{"compound": "*AlBrI₂ → *AlI₂ + *Br on Al₃Ti(110) (Al-terminated)", "method": "rev-vdW-DF2", "Al-Br distance in the transition state (breaking bond) [Å]": 3.08, "magnitude of the transition state's imaginary frequency (rigid slab) [cm-1]": 45, "net Bader charge on the adsorbate in the transition state [e]": -1.35, "zero-point correction to the forward barrier [eV]": -0.01}